A neutral B interstitial in trigonal Ti6NO2 (space group P-31m, trigonal) (27-atom cell) was studied in r2SCAN meta-GGA, where its largest host-atom relaxation distance equals 0.103 Å.
Within optB88-vdW, monoclinic Ba3CaZn2N2Sb2 (space group Pm, monoclinic) (remark: doubtful: it includes the strain energy of another functional's geometry) is found to have a formation energy from the elements of -0.86 eV/atom.
WCrB (space group Pnma) was studied in r2SCAN meta-GGA, where its volume per atom equals 10.7 A^3/atom.
A P substitutional on Te (site 2 of 2) in monoclinic Ge8SSe5Te2 (space group Pm, monoclinic) (1 in 4) was studied in rVV10, where its ΔE_sub equals 0.90 eV.
a (110)-oriented cubic V2MoMn surface (space group F-43m, cubic) (4.2 Å film) was studied in r2SCAN meta-GGA, where its E_vac − E_F equals 4.53 eV.
CdRh2O4 (space group I41/amd) was studied in r2SCAN meta-GGA, where its unit-cell parameter a equals 6.234 Å and its c lattice constant equals 8.813 Å.
A Hf substitutional on Mo (site 1 of 2) in hexagonal molybdenum mononitride (space group P63/mmc, hexagonal) (1 in 36) was studied in r2SCAN meta-GGA (remark: doubtful), where its ΔE_sub equals -2.34 eV.
Within r2SCAN meta-GGA, inverse spinel diiron nickel tetraoxide (space group Imma, orthorhombic) is found to have a unit-cell parameter a of 5.935 Å, a cell parameter along the b axis of 5.955 Å and a c lattice constant of 8.347 Å.
Within rVV10, a sheet of CuF3 (space group C2/m) (2 layers) is found to have a CBM depth below vacuum of 8.80 eV.
A Sb substitutional on Ge in orthorhombic Cu2GeS2Se (space group Imm2, orthorhombic) (1 in 5) was studied in WC, where its N(E) within ~0.4 eV of E_F equals 0.231 states/eV per atom.
orthorhombic CaPdNiAl5 (space group Imm2, orthorhombic) was studied in GGA-PBEsol, where its formation energy from the elements equals -0.55 eV/atom.
Within PET-MAD-S 1.6 (machine-learned potential), monoclinic Cd2Zn4S2TeSe3 (space group Cm, monoclinic) is found to have a formation energy from the elements of -0.81 eV/atom.
Within HSE06 hybrid DFT, a neutral La vacancy (site 2 of 3) in monoclinic La5Ti2O12 (space group C2/m, monoclinic) (38-atom cell) is found to have a N(E) within ~0.4 eV of E_F of 0.616 states/eV per atom.
a (101)-oriented tetragonal Ca5Au4Ge surface (space group P4/mmm, tetragonal) (10.4 Å film) was studied in SOGGA, where its N(E) within ~0.2 eV of E_F equals 0.570 states/eV per atom.
V3AgS6 (space group R-3) was studied in PBEsol+DMFT, where its largest persistent d-electron local moment in the paramagnet equals 0.412 μB, its largest instantaneous d-shell moment m_inst equals 1.866 μB and its effective mass enhancement equals 1.418.
Within HSE06 hybrid DFT, a neutral F vacancy in rhombohedral YCuF6 (space group R-3, rhombohedral) (32-atom cell) (remark: doubtful) is found to have a calculated largest eigenvalue gap in the neighborhood of the Fermi level of 2.449 eV.